crystal; space group; system; method; remark; result
KRbO2; Imm2; -; DFT-HSE06; -; "ρ_calc 3.080 g/cm³; average nearest-neighbor distance 2.121 Å; unit-cell parameter a 4.128 Å; b-axis lattice constant 5.875 Å; unit-cell edge length c 6.961 Å; average of the 6 shortest interatomic distances from the K site 2.769 Å"
Zr2V3Mn; R-3m; -; DFT (LDA); -; mean density of states in a window of roughly ±0.2 eV centred on EF 1.163 states/eV per atom
V₃TiRh₂; P4mm; -; DFT-PBEsol; -; "C33 324.0 GPa; C44 85.96 GPa; Poisson's ratio (Voigt–Reuss–Hill average) 0.355; vL (polycrystal) 6.111 km/s; polycrystalline transverse sound velocity 2.894 km/s; Debye temperature ΘD from the average sound velocity 406.7 K"
LaAuZnP₂; P3m1; -; DFT-HSE06; -; calculated minimum direct band gap 0.662 eV
RbHS; Cmcm; ε_biax = -2% in the (001) plane; DFT-HSE06; -; calculated minimum direct band gap 4.190 eV
Ruddlesden-Popper K₃Zn₂F₇; -; ε_biax = +0.8% in the (100) plane; optB88-vdW; -; "strain energy per atom 0.832 meV atom⁻¹; average in-plane normal stress (+ tensile, − compressive) 0.973 GPa"
HfTiB4; Immm; -; optB86b-vdW; -; formation energy -1.05 eV/atom
In3GaN3Sb; Pmm2; -; DFT (LDA); -; mean density of states in a window of roughly ±0.2 eV centred on EF 0.142 states/eV per atom
InGa₇Se₆S₂; P3m1; P = 1.5 GPa; DD-r2SCANH; -; calculated minimum direct band gap 2.075 eV
ordered InTe₀.₅Se₀.₅; P1; -; B1WC; doubtful: it includes the strain energy of another functional's geometry; mixing energy relative to InSe and InTe in the C2/m structure 6.048 meV atom⁻¹
OF₂; I4₁/amd; -; r2SCAN+D3(BJ); without LO-TO splitting; ω_max(Γ) 1017 cm⁻¹
AlPSSe₃; P1; -; r2SCANh; -; calculated electronic band gap 2.49 eV
HfSn₃O₈; I4̄2m; -; DFT-r2SCAN; -; "ρ_calc 8.071 g/cm³; average nearest-neighbor distance 2.012 Å; unit-cell parameter a 5.041 Å; unit-cell edge length c 10.73 Å; mean separation ⟨d⟩ between hafnium and its 4 closest neighbors 2.084 Å; mean separation ⟨d⟩ between tin and its 4 closest neighbors 2.013 Å"
Li₂ReCl₆; R3̄; -; optB86b-vdW; doubtful: it includes the strain energy of another functional's geometry; formation energy -1.34 eV/atom
L12 Pt₃Ni; -; -; DFT-r2SCAN; -; volume per atom 14.3 Å³/atom
Cd₅MgS₄Se₂; Pmm2; -; WC; -; electron effective mass m* 0.12 m_e
Pd₂PtIn₃; P3̄m1; -; WC; -; volume per atom 17.7 Å³/atom
AuZnIn; F4̄3m; -; SCAN; -; volume per atom 20.3 Å³/atom
SBr; Aea2; -; HSE06+D3; -; longest Br bond length in the first coordination shell 2.231 Å
VAg3; Pm-3m; on the lattice of VPd3; DFT-HSE06; -; calculated electronic band gap 0.00 eV
Pb₃Sn₂Se₄Te; R3m; -; HISS; doubtful: the cell's symmetry or starting geometry may have kept it from a lower structure; calculated minimum direct band gap 0.656 eV
YRh2Ga2; Fmmm; -; HISS; -; mean density of states in a window of roughly ±0.4 eV centred on EF 0.351 states/eV per atom
Heusler TiFe₂Sn; Fm3̄m; sheared by +1.8% between the [001] and [110] axes; MACE-MPA-0 (machine-learned potential); -; "strain energy per atom 1.461 meV atom⁻¹; shear stress τ 1.891 GPa"
Co₄GaAlSn₂; Pmmm; -; MACE-MPA-0 (machine-learned potential); without LO-TO splitting; ω_max(Γ) 293 cm⁻¹